Calculated properties

ZnMoO4 (zinc molybdate) (C2/m), neutral missing Zn atom (site 2 of 2), 24-atom cell, from the pure elements; PET-MAD-S 1.6 (machine-learned potential); formation energy 5.71 eV
NbAs2 (C2/m), (100) surface, 12.2 Å film; SCAN (remark: doubtful: it includes the strain energy of another functional's geometry); surface energy 1.58 J/m²
B2NP (Pmc21), (110) surface, 12.5 Å film; HSE; mean distance to the nearest neighbour 1.642 Å; distance between the film's outermost nuclei 11.34 Å; shortest distance between two atoms 1.411 Å
Ir1 Ru2 Sc3, thin (10-10)-oriented layer, about 8 Å thick ({211} on the underlying cubic axes); DFT-LDA; density of states within about 0.2 eV of the Fermi level 0.724 states/eV per atom
La8As4PSe3 (R-3m); mBEEF; density of states within about 0.4 eV of the Fermi level 0.378 states/eV per atom
Hf2 Pt2 Se5 Te3 (Pm), neutral missing Te atom (site 3 of 3), 24-atom cell; r²SCAN+D3(BJ)+SOC; density of states within about 0.4 eV of the Fermi level 0.248 states/eV per atom
Au3 Cs1 S2 (P-3m1); GGA-PBEsol; calculated widest gap near the Fermi level 1.700 eV; calculated gap between filled and empty levels 1.700 eV
Au1 La2 Li1 O2 Te2 (P-4m2), neutral Au-on-Te antisite defect, 32-atom cell; GGA-PBEsol (remark: doubtful); net spin moment of the cell 0.432 μB; largest spin moment on one atom 0.037 μB
SrMnNiAs2 (I-4m2), (100) surface, 8.0 Å film; r²SCAN; density of states within about 0.2 eV of the Fermi level 0.508 states/eV per atom; spin polarisation near the Fermi level 45.70 %; largest spin moment on one atom 3.639 μB
LaCo4B4 (P42/n), (001) surface, 3.8 Å film; HSE; calculated band gap 0.00 eV
Co3 Ge1 Y2 (P63/mmc), neutral missing Y atom, 36-atom cell, from the pure elements; optB86b-vdW (remark: doubtful: it includes the strain energy of another functional's geometry); formation energy 1.99 eV
Sc4C2Bi (R-3m); PET-MAD-S 1.6 (machine-learned potential); elastic constant C44 33.78 GPa; Poisson's ratio (Hill average) 0.213
Ag1 Ba1 F6(010) surface (C2/m), 3.8 Å film; SevenNet-0 (machine-learned potential) (remark: doubtful); surface energy 0.17 J/m²
CaLa2Pd, (100) film, about 11 Å thick (on the ordered crystal's own axes); HSE12s (remark: doubtful: this k-mesh is coarse for a metal); work function 2.74 eV
C2 Si11 Sn3 (P3m1), substitutional Ge on the Sn site (site 1 of 3), 1 in 9; HSE; density of states within about 0.4 eV of the Fermi level 0.053 states/eV per atom
Cs1 K2 O8 P2 Sc1 (P-3m1), neutral H interstitial, 28-atom cell, from the pure elements; PET-OMat-S (machine-learned potential); formation energy 1.31 eV